(100)-oriented Hf4Se surface (I-42d, tetragonal), 12.4 Å film by optB88-vdW → average DOS within approximately ±0.2 eV of the Fermi level 0.766 states/eV per atom
(10-11)-oriented MgFe6Ge6 surface (P6/mmm, hexagonal), 7.5 Å film by r²SCAN → average DOS within approximately ±0.2 eV of the Fermi level 0.513 states/eV per atom, DOS spin polarization near E_F -22.87 %, highest spin magnetic moment among all atomic sites 2.781 μ_B
HgZn2S3 (R3, rhombohedral), neutral V_Hg (site 1 of 2), 24-atom cell, from the pure elements by HSE (remark: doubtful: it includes the strain energy of another functional's geometry) → defect formation enthalpy ΔH_f 3.6 eV
La2Zn2AlIn (Cm, monoclinic) by HSE → average DOS within approximately ±0.4 eV of the Fermi level 0.463 states/eV per atom, Voigt–Reuss–Hill shear modulus 41.25 GPa, Young's modulus E in the Hill approximation 99.24 GPa, Poisson's ratio from the Hill-averaged bulk and shear moduli 0.203, isotropic aggregate V_P 4.224 km s⁻¹, polycrystalline shear wave velocity 2.579 km s⁻¹
(100)-oriented TiTa2NbC4 surface (I-4m2, tetragonal), 11.0 Å film by r²SCAN → electron work function 3.6 eV
(0001)-oriented Au4Zn surface (R-3m, rhombohedral), 11.4 Å film by vdW-DF2 (remark: doubtful) → electron work function 5.5 eV
Mo2Mn3Co (R-3m, rhombohedral) by r²SCAN (remark: doubtful: the reference from which the result counts may be unsound) → formation energy 0.2 eV/atom
In5GaP3As3 (Pm, monoclinic), Al_In (site 2 of 5), 1 in 10 by r2SCAN-L → calculated largest energy gap near the Fermi level 0.515 eV, calculated energy separation between the highest filled and lowest empty states 0.515 eV
Lu2O2Se (P63/mmc) by GGA-PBEsol → ε(0) 14
TaVGe (Pnma), (010) surface, 5.1 Å film by MACE-MPA-0 (machine-learned potential) → γ_surf 2.2 J/m²
Fe3Co2 (I4/mmm, tetragonal), neutral Co_Fe (next to 8 Co), 25-atom cell by r²SCAN → average DOS within approximately ±0.4 eV of the Fermi level 0.493 states/eV per atom, DOS spin polarization near E_F -47.93 %, total spin moment per cell 60.59 μ_B, highest spin magnetic moment among all atomic sites 3.054 μ_B
(101)-oriented BaMg2Bi2 surface (I4/mmm, tetragonal), 4.4 Å film by mBEEF → ionization potential (IP) 4.0 eV
TaNb2VS10 (Pm, monoclinic) by HSE06+D3 → avg. distance from Nb to its 5 NNs 2.375 Å, avg. distance from Ta to its 5 NNs 2.375 Å
Cr12CoRu3 (Fm-3) by SevenNet-0 (machine-learned potential) → bulk elastic modulus 264 GPa
Cr5Ir (P4/mmm, tetragonal) by PBEsol+DMFT → largest lasting magnetic moment of any d shell in the paramagnetic regime 0.414 μ_B, max. d-shell μ_inst 2.023 μ_B, QP mass enhancement 1.314
(11-20)-oriented NaAgCdSe2 surface (P3m1, trigonal), 4.3 Å film by PET-MAD-S 1.6 (machine-learned potential) → γ_surf 0.4 J/m²
MgCN2, (11-20) film, about 8 Å thick, with Zn for the outermost Mg by HISS+SOC → calculated E_gap 5.0 eV
stannite copper zinc germanium selenide (I-42m, tetragonal) by r2SCAN+rVV10 → calculated energy separation between the highest filled and lowest empty states 0.073 eV
Rh5Ni (P4/mmm), (110) surface, 5.7 Å film by GGA-PBEsol → electron work function 5.1 eV
YRh6Si4 (P-6m2, hexagonal), Pd_Rh (4-fold site), 1 in 18 by GGA-PBEsol → average DOS within approximately ±0.4 eV of the Fermi level 0.365 states/eV per atom
Ga2Al2NP3 (P1, triclinic), neutral Ga_P (site 2 of 3), 32-atom cell by r²SCAN → avg. 1NN radial relaxation around the defect (+ outward, − inward) 0.067 Å, greatest distance moved by any host atom 0.239 Å
Hf4V3Fe3W2 (R-3m) by MACE-MPA-0 (machine-learned potential) → cell volume per atom 16 Å³ per atom
(10-10)-oriented InBiSe2 surface (R-3m, rhombohedral), 6.1 Å film by HISS+SOC → electron affinity (EA) 4.3 eV
(110)-oriented ordered In0.6Ga0.4Te surface (I4/mmm, tetragonal), 12.1 Å film by HSE12 (remark: doubtful: it includes the strain energy of another functional's geometry) → γ_surf 0.2 J/m²
SnGeSi10 (Pmm2), In substituting for Sn, 1 in 4 by GGA-PBEsol (remark: doubtful) → total spin moment per cell 0.219 μ_B, highest spin magnetic moment among all atomic sites 0.022 μ_B
RuSe2 (C2/m), sheet, 2 layers by LDA → electron affinity (EA) 4.7 eV
Cr2Te2BrI (Pmm2, orthorhombic), nanosheet, 2 layers by r2SCAN+D3(BJ) → magnetic moment per atom 1.0 μB per atom
Pb7Se2Te5 (P-1, triclinic), Sb_Pb (site 1 of 4), 1 in 14 by LDA (remark: doubtful: it includes the strain energy of another functional's geometry) → substitutional energy 1.3 eV
ordered Si0.5Ge0.4Sn0.1 (C2, monoclinic) by HSE → calculated energy separation between the highest filled and lowest empty states 0.952 eV
CoSe (P-3m1), P substituting for Se, 1 in 18 by r2SCAN+rVV10+SOC → average DOS within approximately ±0.4 eV of the Fermi level 0.920 states/eV per atom
AlVO4 (aluminium vanadate) (F-43m, cubic), Ge_Al, 1 in 8 by PBEsol+U → total spin moment per cell 1 μ_B, highest spin magnetic moment among all atomic sites 0.253 μ_B
δ′-niobium nitride, Re_Nb, 1 in 18 by r2SCAN+SOC → substitutional energy 3.9 eV